Calculated properties

substitutional N on the S site in a freestanding pentagonal PdS2 monolayer was studied in rev-vdW-DF2, where its most stable charge with Fermi level in mid gap equals 0.00 e.
The reaction N(surface) + 3/2 F2(g) → 3 F(surface) + 1/2 N2(g) on AlN(10-10), with one F on each top Al and one H on each top N, after replacing 1.1 N per nm² by 3 F each (cell area 0.93 nm²) was studied in rev-vdW-DF2//r2SCAN+rVV10 (remark: not checked against measurements; a rebuilt layer, which a real surface needn't reach), where its mean reaction energy (from zero up to this coverage) equals -9.39 eV.
F on O's site in rutile SnO2 (space group P42/mnm) (charge +1) was studied in HSE06, where its distance from F to Sn (the 3 nearest Sn) equals 2.20 Å, its stretching force constant between F and Sn (the 3 nearest Sn) equals 1.7 eV/Å², its distance from F to O (the nearest O) equals 2.59 Å and its stretching force constant between F and O (the nearest O) equals 3.7 eV/Å².
the H2O + SiF(OH)2(OSiH3) reaction yielding SiH3(OH) + SiF(OH)3 in water (1 M undissociated species in pure water, implicit solvent only) was studied in r2SCAN-D4/SMD//B3LYP-D4 (remark: checked against only a few measurements), where its Gibbs energy of reaction at 25 °C equals 2.5 kJ/mol.
Within LAK + Landauer transport, the Σ15 (5-12)[11-2] symmetric tilt grain boundary in fluorite NiSi2 (remark: the same calculation in r2SCAN missed its lab check on pure metals' clean boundaries) is found to have a specific resistance of 3.96 fΩ m², a mean electron reflection probability of 67.1 % and a Landauer conductance per area of 0.1697 ×10¹⁵ S/m².
Within RPBE + Boltzmann transport with electron-phonon scattering, LuAu2 intermetallic (space group I4/mmm) (remark: the same calculation in r2SCAN missed its lab check on Hall coefficients for a constant mean free path) is found to have an ordinary weak-field Hall coefficient at 295 K (negative if electron-like) (field along a) of -2.38 ×10⁻¹⁰ m³/C, an ordinary weak-field Hall coefficient at 295 K (negative if electron-like) (field along c) of 2.03 ×10⁻¹⁰ m³/C, an ordinary weak-field Hall coefficient at 295 K (negative if electron-like) (averaged over directions) of -0.906 ×10⁻¹⁰ m³/C and a phonon-limited Hall mobility at 295 K (from the means over directions) of 10 cm²/(V s).
Within r2SCAN, Ag replacing Si at the (011) twin boundary of C54-type TiSi2 (3.53 solute atoms per nm², axes named a < b < c) is found to have a shortest Ag-Si distance of 2.40 Å, a shortest Ag-Ti distance of 2.66 Å, a Bader charge of the Ag solute of -0.63 e and an expansion normal to the boundary, relative to the clean one of 0.17 Å.
Chromium on the carbon site (CrC) in 3C-carborundum (space group F-43m) was studied in DD-RSH-CAM, where its distance from the Cr atom to its nearest neighbour, C (charge +3) equals 2.14 Å, its displacement of the Cr atom from the lattice site (charge +3) equals 1.34 Å, its distance from the Cr atom to its nearest neighbour, C (charge +2) equals 2.10 Å, its displacement of the Cr atom from the lattice site (charge +2) equals 1.38 Å, its distance from the Cr atom to its nearest neighbour, C (charge +1) equals 2.12 Å and its displacement of the Cr atom from the lattice site (charge +1) equals 1.37 Å.
An F atom (bonded to Si; one of 2 alike) of intact adsorbed SiF4 on clean NiAl(110) (surface concentration Γ = 1.08 nm⁻²) was studied in r2SCAN+rVV10 (remark: partly dissociated, with a bond stretched by over 18%), where its bond length F-Si equals 1.59 Å and its height above the adsorbate-free surface's top heavy atom equals 2.9 Å.
Within HSE06 (partly with r2SCAN force constants) + T-matrix and Boltzmann transport, O on N's site in beta-Si3N4 (space group P63/m) (2c (on the threefold axis) N site, charge -1, no free-carrier scattering, 1e20 defects/cm³) (remark: the same calculation in r2SCAN missed its lab check on dopants that give free carriers; the defect's scattering is probably a little low; this method makes the pure crystal's conductivity far too high) is found to have a mean phonon-defect scattering rate from the force-constant change alone (2 THz) of 0.45 ns⁻¹, a mean phonon-defect scattering rate from the force-constant change alone (3 THz) of 6.4 ns⁻¹, a mean phonon-defect scattering rate from the force-constant change alone (4 THz) of 8.3 ns⁻¹, a mean phonon-defect scattering rate from the force-constant change alone (6 THz) of 130 ns⁻¹, a mean phonon-defect scattering rate from the force-constant change alone (8 THz) of 130 ns⁻¹ and a mean phonon-defect scattering rate from the force-constant change alone (12 THz) of 140 ns⁻¹.
Within r2SCAN+rVV10, wurtzite Al0.75Sc0.25N doped with 16.7% Y on the cation sites (film orientation (0001), -2% biaxial strain, Al28Sc12Y8N48 simulation cell, one quasi-random structure) (remark: not checked against measurements) is found to have a longitudinal sound speed along c at open circuit of 8.27 km/s.
oxygen vacancy near the a-ZrO2/a-Al2O3 interface (within a-ZrO2, 3.1 Å beyond interface 2, first shell of 2 Zr) was studied in HISS (remark: one site in one model; the glass itself may hold the carrier; not converged with the cell's size; the same calculation in HSE06 missed its lab check), where its transition level above valence band of amorphous ZrO2 (+1/0) equals 5.10 eV.
Mo self-diffusion in bulk bcc Mo was studied in PBEsol (remark: the same calculation in r2SCAN missed its lab check), where its migration barrier of the Mo vacancy equals 1.24 eV and its migration barrier of the Mo self-interstitial equals 0.05 eV.
Within ωB97M-V//ωB97X-D3(BJ), the gas-phase dissociative ionization e⁻ + HfMe(NMe2)2 → Hf(NMe2)2⁺ + CH3 + 2 e⁻ (remark: not checked against measurements) is found to have a thermochemical threshold energy at 0 K of 8.79 eV.
Within CCSD(T)//ωB97X-D3(BJ), the gas-phase dissociative ionization e⁻ + SnH2(NMe2) → SnH2⁺ (as loosely held pieces) + NMe2 + 2 e⁻ (remark: not checked against measurements) is found to have a thermochemical threshold energy at 0 K of 9.36 eV.
a single Mg adatom on Si(111), with one H on each top Si atom (unreacted with the surface) was studied in PBEsol (remark: the same calculation in r2SCAN+rVV10 missed its lab check), where its binding energy against the free atom (positive if bound) equals 0.12 eV.
Within HSE06 on r2SCAN geometries, an O atom (bonded to 2 Ga; 3.70 Å from the defect) at an O vacancy (charge +2; the missing O was bonded to 1 Ga and 2 Zn; nearest metals Ga at 2.3 Å, Zn at 2.9 Å, Ga at 2.9 Å, Zn at 2.9 Å and Ga at 3.3 Å) in amorphous Ga-Zn mixed oxide with a molar Ga-to-Zn ratio of 5:1 (remark: such values missed their lab check; a learned potential made the glass) is found to have a quadrupole coupling C_Q of ¹⁷O of 5.44 MHz.
an adsorbed bismuth cluster of 4 atoms on single-layer WSe2 (most favorable adsorption geometry found, cluster unreacted with the surface) was studied in PBEsol (remark: the same calculation in r2SCAN+rVV10 missed its lab check), where its binding energy per atom against isolated adatoms (positive if bound) equals 2.22 eV, its energy to detach one atom as an isolated adatom equals 3.68 eV, its binding energy per atom against free atoms (positive if bound) equals 2.48 eV and its energy to split into adsorbed clusters of 2 and 2 atoms equals 3.37 eV.
the migration of the cyclo[CCHCHCHCH] ligand from Ir(cyclo[CCHCHCHCH])(cod)* onto the Ir(211) surface, leaving Ir(cod)* (cod: 1,5-cyclooctadiene) was studied in r2SCAN+rVV10//rev-vdW-DF2 (remark: this method puts whole depositions too far uphill), where its reaction energy (each species adsorbed separately) equals -0.49 eV.
the H2O + SiH(OSiH3)3 reaction yielding SiH3(OH) + SiH(OH)(OSiH3)2 in water (1 M undissociated species in pure water, implicit solvent only) was studied in PBE0-D3(BJ)/SMD//B3LYP-D4 (remark: checked against only a few measurements), where its Gibbs energy of reaction at 25 °C equals 8.2 kJ/mol.
The reaction Zn(NMe2)* + F* + Ga(NMe2)3(g) → Zn(NMe2)2* + GaF(NMe2)2(g) at a top Zn atom (originally bonded to 5 F) on ZnF2 (110) surface (cell area 1.65 nm²) was studied in RPBE//r2SCAN+rVV10 (remark: not checked against measurements; a state may be metastable), where its reaction energy of the ligand's uptake equals -0.40 eV.
Within HSE06 on r2SCAN geometries, an O atom (bonded to 3 In and 1 Zn at 2.00 to 2.23 Å) in amorphous In-Ga-Zn oxide (In:Ga:Zn = 4:2:3) (defect-free, quenched sample 5) (remark: such values missed their lab check; a learned potential made the glass; the sign means little, as η is near 1) is found to have a quadrupole coupling C_Q of ¹⁷O of 2.44 MHz.
H abstraction from CH3C(CH2)CH2* by the Ru(10-15) surface to give tmm* + H* (tmm: trimethylenemethane) was studied in harmonic transition-state theory on r2SCAN+rVV10//rev-vdW-DF2 (remark: the same calculation in rev-vdW-DF2 missed its lab check on barriers), where its log10 of the forward rate constant in s⁻¹ (200 °C) equals 8.3, its log10 of the forward rate constant in s⁻¹ (300 °C) equals 9.0, its log10 of the forward rate constant in s⁻¹ (400 °C) equals 9.6 and its log10 of the backward rate constant in s⁻¹ (300 °C, per site at unit coverages) equals 6.1.
the niobium aluminum carbide Nb4AlC3 (space group P63/mmc) (r²SCAN geometry) was studied in r2SCAN with spin–orbit coupling, where its product ρλ of resistivity and mean free path (constant mean free path, along a) equals 18.7 ×10⁻¹⁶ Ω m², its product ρλ of resistivity and mean free path (constant mean free path, along c) equals 42.1 ×10⁻¹⁶ Ω m² and its product ρλ of resistivity and mean free path (constant mean free path, from the conductivity's mean over directions) equals 23.0 ×10⁻¹⁶ Ω m².
tetragonal YC2 (space group I4/mmm) (averaged over orientations, single crystal with fully diffuse surfaces) was studied in r2SCAN + a Boltzmann size-effect model (remark: not checked against measurements; its bulk resistivity comes from a calculation that missed its lab check), where its square-wire resistivity at 295 K (5 nm wide) equals 36.4 μΩ cm, its square-wire resistivity at 295 K (10 nm wide) equals 25.4 μΩ cm, its square-wire resistivity at 295 K (20 nm wide) equals 20.0 μΩ cm and its square-wire resistivity at 295 K (50 nm wide) equals 16.9 μΩ cm.
the product complex of the gas-phase ligand exchange Mo(CH2CHCH2)Cp(CO)2 + Si2H6 → MoHCp(CO)2 + CH2CHCH2SiH2SiH3 (S = 0) was studied in ωB97X-D3(BJ), where its Si-C distance (bond that the reaction forms) equals 1.91 Å and its Si-C Mayer bond order (bond that the reaction forms) equals 1.02.
Within DD-PBE0 on HSE06 geometries, nitrogen on the oxygen site paired with lithium on the zinc site (NO–LiZn) in indium gallium zinc oxide (InGaZnO4) (space group P2/m) (Ga and Zn ordered in rows, charge +3, spin 1/2, on the O site with 2 Ga and 2 Zn at a mean 1.99 Å, about C1 symmetry, nucleus: Ga with 5 O at 1.84 to 2.11 Å, 2.67 Å from the atom with the most spin) (remark: the isotropic part lacks core polarization) is found to have an isotropic ⁶⁹Ga hyperfine coupling a of 54.7 MHz and an axial ⁶⁹Ga hyperfine coupling b (A∥ = a + 2b) of 3.61 MHz.
an isolated K⁰–Nb⁰ atom pair (lowest electronic state found, relative to the separated-atom limit) was studied in scalar-relativistic LDA (remark: not checked against measurements), where its interaction energy (2 Å apart) equals 1.225 eV, its interaction energy (2.2 Å apart) equals 0.128 eV, its interaction energy (2.4 Å apart) equals -0.517 eV and its interaction energy (2.6 Å apart) equals -0.822 eV.
Within RPBE, manganese on a lattice site (MnAl) in α-aluminium (remark: the same calculation in PBEsol missed its lab check) is found to have a relaxation volume of -8.0 Å³, a slope of the formation energy with tensile biaxial strain in the (111) plane of 41 meV/% and a slope of the formation energy with tensile strain under uniaxial stress along [100] of 11 meV/%.
Within transition-state theory on rev-vdW-DF2//r2SCAN+rVV10, the reaction C5H9O2* + H2 → tBuCOOH + H* at a full inhibitor layer of pivalic acid (bound by tBuCOOH + OH* → C5H9O2* + H2O; 0.7 per nm²) on methylated amorphous SiO2 with 2.8 × 10¹⁴ Si-CH3/cm² and 1.4 × 10¹⁴ OH/cm² (SiOCH model) (A = 1.45 nm², P = 10 Pa) (remark: r2SCAN+rVV10 missed its lab check on layers' densities and losses; one patch of a glass that a learned potential made; the slab may have a lower form) is found to have a Arrhenius activation energy of the reaction from the adsorbed state (250 °C) of 1.72 eV, a log10 of the rate constant of the reaction from the adsorbed state in s⁻¹ (250 °C) of -7.4, a log10 of the reverse rate constant in s⁻¹ (250 °C) of 4.3 and a log10 of the reaction probability per collision (250 °C) of -19.3.
Within PBEsol, ruthenium interstitial migration in ferroelectric orthorhombic hafnium(IV) oxide (path: the lowest for long-range travel along one line, charge +2) (remark: a rival form or path lies close; not checked against measurements) is found to have a migration volume (positive if pressure raises the barrier) of -1.5 Å³, a slope of the migration barrier with tensile biaxial strain in the (001) plane of 70 meV/% and a slope of the migration barrier with tensile strain under uniaxial stress along [100] of 65 meV/%.
Within r2SCAN, an O atom (bonded to 3 Ga at 1.81 to 1.95 Å) in amorphous In-Ga mixed oxide with a molar In-to-Ga ratio of 1:5 (defect-free quenched configuration #2) (remark: such values missed their lab check; a learned potential made the glass) is found to have a quadrupole coupling C_Q of ¹⁷O of 6.20 MHz and a field-gradient asymmetry η of 0.15.